First-principles data

Formula	Case	Method	Remark	Mean static electronic polarizability [Å³]
gaseous Co(MeCp)(chd)	name: (1,3-cyclohexadiene)(methylcyclopentadienyl)cobalt	ωB97M-V without VV10//ωB97X-D3(BJ)	not checked against measurements	23.0
gaseous Fe(CO)4(PF3)	name: tetracarbonyl(trifluorophosphine)iron	ωB97M-V without VV10//ωB97X-D3(BJ)	not checked against measurements	16.4
gaseous MoO2(NH2)(iPr-amd)	name: amido(N,N'-diisopropylacetamidinato)dioxomolybdenum	ωB97M-V without VV10//ωB97X-D3(BJ)	not checked against measurements	25.0
gaseous Cr(C6H6)(CO)3	name: (benzene)tricarbonylchromium	ωB97M-V without VV10//ωB97X-D3(BJ)	not checked against measurements	20.3